At the PBEsol on r2SCAN+rVV10 geometries level, a free-standing (001) film of 6 cation layers cut from polar orthorhombic (Pca21) HfO2 (polar axis c, 1×2 cell, with 2 × (OH⁻ added on the positive face and H⁺ added on the negative face) per 52 Å² cell) (remark: not checked against measurements) shows a specific surface energy (mean of both faces, relative to the crystal and free H2O at 0 K) of 1.2 J m⁻², an energy measured from the monoclinic (P21/c) bulk and a reservoir of free H₂O at 0 K of 384.5 meV per cation and an energy of the parent bulk crystal relative to the bulk monoclinic (P21/c) phase of 60.0 meV per cation. According to r2SCAN on r2SCAN+rVV10 geometries, a freestanding (110)-oriented monoclinic ZrO₂ (P21/c) thin film with a thickness of 8 cation layers (adsorbate-free) (remark: not checked against measurements) has a specific surface energy (mean of both faces) of 1.5 J m⁻², an energy difference E − Em (m: bulk monoclinic P21/c phase) of 448.6 meV per cation and an unsigned vacuum potential jump ΔV_vac between opposite faces of 0.00 eV. At the RPBE on rescaled PBEsol geometries level, the (5 4 -1) surface of W in Im-3m (unreconstructed, vicinal to (110)) (remark: not checked against measurements) shows a specific surface energy of 3.3 J m⁻². According to rev-vdW-DF2, the (201) surface plane of rhodium silicide in Pnma (outer planes as cut: Rh/Si/Si/Rh at depths of 0.0/0.3/0.7/1.1 Å, axes: 5.6 × 3.1 × 6.4 Å) (remark: not checked against measurements) has a specific surface energy of 2.4 J m⁻². At the r2SCAN on r2SCAN+rVV10 geometries level, a freestanding Hf₀.₅Zr₀.₅O₂ membrane with (100) faces and 4 cation layers, derived from the antipolar orthorhombic Pbca polymorph (indexed with a = 10.0 Å, b = 5.2 Å, c = 5.1 Å, alternating Hf/Zr layers, no adsorbates) (remark: not checked against measurements) shows a specific surface energy (mean of both faces) of 2.0 J m⁻², an energy difference E − Em (m: bulk monoclinic P21/c phase) of 859.8 meV per cation, an energy of the parent bulk crystal relative to the bulk monoclinic (P21/c) phase of 40.9 meV per cation and an unsigned vacuum potential jump ΔV_vac between opposite faces of 0.00 eV. According to RPBE on rescaled PBEsol geometries, the (223) surface plane of copper in Fm3̄m (stepped surface with (111) terraces, unreconstructed) (remark: not checked against measurements) has a specific surface energy of 1.2 J m⁻². Experiment gives Cu (Fm-3m) a mean surface energy of 1.6 J/m² (just below melting point, approximate). At the r2SCAN on r2SCAN+rVV10 geometries level, a free-standing (10-11) film of 6 cation layers cut from hexagonal (P-3m1) La2O3 (indexed on a 3.9 × 3.9 × 6.1 Å cell, bare) (remark: not checked against measurements) shows a specific surface energy (mean of both faces) of 1.3 J m⁻², an energy relative to the bulk hexagonal (P-3m1) phase of 369.3 meV per cation and an unsigned vacuum potential jump ΔV_vac between opposite faces of 0.01 eV. According to r2SCAN+rVV10, a freestanding 10-cation-layer (010) slab cleaved from bulk C2/m β-Ga₂O₃ (indices for (a, b, c) = (12.2, 3.0, 5.8) Å, 3 HCl(ads) per 69 Å² on each side) (remark: not checked against measurements) has a specific surface energy (mean of both faces, relative to the crystal and free HCl at 0 K) of 0.3 J m⁻², an energy relative to the bulk β (C2/m) phase and free HCl at 0 K of 54.7 meV per cation and an average adsorption energy E_ads per HCl molecule, referenced to the clean slab (negative if favourable) of -2.197 eV. At the LDA on r2SCAN+rVV10 geometries level, an isolated AlN(101̄0) slab of 6 cation planes built from the P6_3mc wurtzite phase (bare slab subjected to a biaxial strain of +2%) (remark: not checked against measurements) shows a specific surface energy (mean of both faces, relative to the equally strained crystal) of 2.2 J m⁻², an energy relative to the bulk wurtzite (P63mc) phase without strain of 391.9 meV per cation, an energy of the equally strained crystal that it was cut from relative to the bulk wurtzite (P63mc) phase without strain of 26.6 meV per cation and an unsigned vacuum potential jump ΔV_vac between opposite faces of 0.00 eV. At the DFT-PBEsol level, the (3 2 1̄) facet of nickel monoaluminide in Pm3̄m (stepped surface with (110) terraces, unreconstructed) (remark: not checked against measurements) shows a specific surface energy of 2.1 J m⁻². According to r2SCAN on r2SCAN+rVV10 geometries, a free-standing (100) film of 6 cation layers cut from rutile (P42/mnm) TiO2 (2×2 cell, with 1 × (O replaced by 2 F) on each face per 54 Å² cell) (remark: not checked against measurements) has a specific surface energy (mean of both faces, relative to the crystal and free HF and H2O at 0 K) of 0.4 J m⁻², a formation energy of the F-substituted slab from the clean slab and HF with loss of H₂O, per O replaced by 2 F (negative if favourable) of -1.616 eV and an unsigned vacuum potential jump ΔV_vac between opposite faces of 0.03 eV. According to RPBE//rev-vdW-DF2, the (110) surface plane of PdAl in P2₁3 (outer planes as cut: Pd/AlPd/Al/Al at depths of 0.0/0.7/1.4/1.8 Å) (remark: not checked against measurements) has a specific surface energy of 1.5 J m⁻². According to r2SCAN on r2SCAN+rVV10 geometries, a free-standing fluorite (Fm-3m) CeO₂(100) slab with 6 cation layers (with 1 adsorbed NH₃ per face in a 29 Å² surface unit cell) (remark: not checked against measurements) has a specific surface energy (mean of both faces, relative to the crystal and free NH3 at 0 K) of 1.2 J m⁻², an energy relative to the bulk cubic (fluorite, Fm-3m) phase and free NH3 at 0 K of 378.3 meV per cation and an average adsorption energy E_ads per NH₃ molecule, referenced to the clean slab (negative if favourable) of -0.806 eV. At the r2SCAN+rVV10 level, a free-standing θ-Al₂O₃(010) slab (C2/m) with 7 cation layers (clean slab, indexed to a 11.8 × 2.9 × 5.6 Å bulk cell) (remark: not checked against measurements; it may have no barrier to the lower form; only metastable) shows a specific surface energy (mean of both faces) of 2.4 J m⁻², an energy relative to the bulk α (corundum, R-3c) phase of 757.4 meV per cation, an E − E_min (E_min: lowest energy found for this film) of 65 meV per cation and an unsigned vacuum potential jump ΔV_vac between opposite faces of 0.00 eV. According to RPBE on rescaled PBEsol geometries, the (112) surface plane of rhodium in Fm3̄m (stepped surface with (111) terraces, unreconstructed) (remark: not checked against measurements) has a specific surface energy of 2.1 J m⁻². At the r2SCAN+rVV10//rev-vdW-DF2 level, the (131) surface plane of scandium monosilicide in Cmcm (outer planes as cut: Sc/Si/Si/Sc at depths of 0.0/0.3/0.4/0.7 Å, axes: 4.0 × 9.9 × 3.7 Å) (remark: not checked against measurements) shows a specific surface energy of 1.7 J m⁻².